Formula; Space group; Case; Theory; Magnetic moment per atom [μB/atom]
CuO; Pca21; on the lattice of SnO; DFT-HSE06; 0.50